Computed values

TlHBr2 (space group I4/mcm) was studied in SevenNet-0 (machine-learned potential), where its lowest optical phonon at the zone centre (negative if imaginary) equals -743.9 cm⁻¹.
Ta6W5Mo (space group Immm) was studied in PET-OMAD-S (machine-learned potential), where its lowest optical phonon at the zone centre (negative if imaginary) equals 101.1 cm⁻¹.
Within SevenNet-l3i5 (machine-learned potential), InAuZrTe3 (space group P21/m) (remark: doubtful: it relaxed to a cell whose proportions differ from the given one's by over 8%) is found to have a lowest optical phonon at the zone centre (negative if imaginary) of 26.65 cm⁻¹.
Within DFT (PBEsol), Mg2Pb3S3Se2 (space group R3m) is found to have a lowest optical phonon at the zone centre (negative if imaginary) of 36.55 cm⁻¹.
LiSn3BiTe5 (space group R3m) was studied in DFT (PBEsol), where its lowest optical phonon at the zone centre (negative if imaginary) equals 31.50 cm⁻¹.
YNi2In (space group P6_3/mmc) was studied in DFT (PBEsol), where its lowest optical phonon at the zone centre (negative if imaginary) equals 83.72 cm⁻¹.
ScAuIn (space group P6_3/mmc) was studied in DFT (PBEsol), where its lowest optical phonon at the zone centre (negative if imaginary) equals 54.37 cm⁻¹.
V3W3Cr2 (space group Immm) was studied in PET-OMat-S (machine-learned potential), where its lowest optical phonon at the zone centre (negative if imaginary) equals 124.5 cm⁻¹.
Sc4HfN4 (space group R-3m) was studied in MACE-MPA-0 (machine-learned potential), where its lowest optical phonon at the zone centre (negative if imaginary) equals 100.8 cm⁻¹.
Within PET-MAD-S 1.6 (machine-learned potential), Pd8Te (space group I4/mmm) is found to have a lowest optical phonon at the zone centre (negative if imaginary) of 68.73 cm⁻¹.
Within PET-MAD-S 1.6 (machine-learned potential), Sn5SSe4 (space group C2/m) is found to have a lowest optical phonon at the zone centre (negative if imaginary) of -45.02 cm⁻¹.
Within DFT (PBEsol), Rh3CuGa4 (space group I4/mmm) is found to have a lowest optical phonon at the zone centre (negative if imaginary) of 85.63 cm⁻¹.
Within DFT (PBEsol), Ba3Sr2Ca (space group Cmmm) is found to have a lowest optical phonon at the zone centre (negative if imaginary) of 25.81 cm⁻¹.
PtPdIn (space group C2/m) was studied in PET-OMat-S (machine-learned potential), where its lowest optical phonon at the zone centre (negative if imaginary) equals 62.03 cm⁻¹.
CoNi3Cu2 (space group Pmn2_1) was studied in PET-OMat-S (machine-learned potential), where its lowest optical phonon at the zone centre (negative if imaginary) equals 60.03 cm⁻¹.
VPtB (space group Cmcm) was studied in SevenNet-0 (machine-learned potential), where its lowest optical phonon at the zone centre (negative if imaginary) equals 70.26 cm⁻¹.
Within r2SCAN meta-GGA, HfZr2Co3 (space group P-3m1) (remark: doubtful) is found to have a lowest optical phonon at the zone centre (negative if imaginary) of 79.96 cm⁻¹.
Within MACE-MPA-0 (machine-learned potential), BaCaSb (space group P4/nmm) is found to have a lowest optical phonon at the zone centre (negative if imaginary) of 43.47 cm⁻¹.
La2AuAl6Ge4 (space group R-3m) was studied in PET-OMAD-S (machine-learned potential), where its lowest optical phonon at the zone centre (negative if imaginary) equals 42.44 cm⁻¹.
SrCaSn6 (space group R-3m) was studied in PET-MAD-S 1.6 (machine-learned potential), where its lowest optical phonon at the zone centre (negative if imaginary) equals 38.10 cm⁻¹.
K2CuCoH6 (space group P-3m1) was studied in SevenNet-l3i5 (machine-learned potential), where its lowest optical phonon at the zone centre (negative if imaginary) equals 92.49 cm⁻¹.
Sr4Ca3Au2 (space group C2/m) was studied in PET-MAD-S 1.6 (machine-learned potential), where its lowest optical phonon at the zone centre (negative if imaginary) equals 36.09 cm⁻¹.
Ta3WRu2 (space group P4/mmm) was studied in DFT (PBEsol), where its lowest optical phonon at the zone centre (negative if imaginary) equals 81.44 cm⁻¹.
Within PET-OMat-S (machine-learned potential), Pt5Cu7 (space group C2/m) is found to have a lowest optical phonon at the zone centre (negative if imaginary) of 70.26 cm⁻¹.